Simulation summary

Q: What does rev-vdW-DF2 give for the band of the Si-H stretch of SiH bonded to Ge and two Si (one mode per cell) at the reacting site before the step SiH2Cl2(g) → SiH2Cl* + Cl* (at two bonded surface atoms (bare Ge and bare Ge)) on otherwise H-terminated Si(110) (1.3 nm² surface cell)?
A: The ⟨d⟩ of the stretching bonds is 1.511 Å.

Q: What does r2SCAN+rVV10 give for the band of the antisymmetric N-H stretch of NH2 bonded to Mo (one mode per cell) at the reacting site after the step O-MoCl4* + NH3 → O-MoCl3(NH2)* + HCl (earlier: MoCl5 binds at O-H and loses Cl as HCl) on low-cristobalite SiO2(101) (single-silanol coverage: 4.9 nm⁻²) (1.6 nm² surface cell) (remark: the product may have lower forms)?
A: The ⟨d⟩ of the stretching bonds is 1.016 Å and the Cartesian IFC between the bonded atoms in the bond direction is 40.8 eV/Å².

Task: estimate the r2SCAN+rVV10 result for the band of the symmetric C-H stretch of CH3 bonded to O (one mode per cell) at the reacting site after the step N-H* + Hf(MeCp)2Me(OMe) → N-Hf(MeCp)2(OMe)* + CH4 on β-Si3N4(0001) with 6.0 NH2 and 6.0 NH per nm² (1.5 nm² cell) (remark: the product may have lower forms).
Answer: ⟨d⟩ of the stretching bonds 1.099 Å and Cartesian IFC between the bonded atoms in the bond direction 27.8 eV/Å²

Task: estimate the r2SCAN+rVV10 result for the band of the antisymmetric C-H stretch of CH3 bonded to C (2 modes per cell) at the reacting site after the step OH* + EtSH → SEt* + H2O on hydroxylated m-HfO2(-111) (2.3 terminal OH and 2.3 μ-OH per nm²) (1.3 nm² surface cell) (remark: the product may have lower forms).
Answer: ⟨d⟩ of the stretching bonds 1.094 Å and Cartesian IFC between the bonded atoms in the bond direction 29.5 eV/Å²

Task: estimate the rev-vdW-DF2 result for the band of the antisymmetric Si-H stretch of SiH3 bonded to Ge (one mode per cell) at the reacting site before the step SiH3* → SiH* + H2(g) (at two bonded surface atoms (Ge-SiH3 and Ge-H)) on otherwise H-terminated Ge(110) (1.4 nm² surface cell).
Answer: ⟨d⟩ of the stretching bonds 1.497 Å

Q: What does DFT (PBEsol) give for the band of the less bonded N-H stretch of hydrogen-bonded NH2 bonded to Ga (3 modes per cell) on GaN(0001) with NH2 and NH3 coadsorbed in a 3:1 ratio and occupying all top-layer Ga sites (1.0 nm² surface cell) (remark: the slab has an unscreened polarization field)?
A: The ⟨d⟩ of the stretching bonds is 1.029 Å.

Task: estimate the r2SCAN+rVV10 result for the band of the O-Si stretch of SiH3 bonded to O (mixed with the antisymmetric deformation of SiH3 bonded to O; skeletal bend at Al bonded to six O; one mode per cell) at the reacting site after the step O-H* + SiH3(NSi2H6) → O-SiH3* + disilazane on hydroxylated α-Al2O3(0001) with a bridging OH density of 15.3 nm⁻² (1.4 nm² surface cell) (remark: the product may have lower forms).
Answer: ⟨d⟩ of the stretching bonds 1.626 Å, Cartesian IFC between the bonded atoms in the bond direction 27.5 eV/Å² and proportion of the band due to the named motion 49 %

Q: What does DFT (PBEsol) give for the band of the antisymmetric N-H stretch of NH2 bonded to two Ru (one mode per cell) at the reacting site after the step NH3 → NH2* + H* (NH3 dissociates at a bond to H) on Ru(0001) (clean) (1.0 nm² surface cell) (remark: the product may have lower forms)?
A: The ⟨d⟩ of the stretching bonds is 1.027 Å.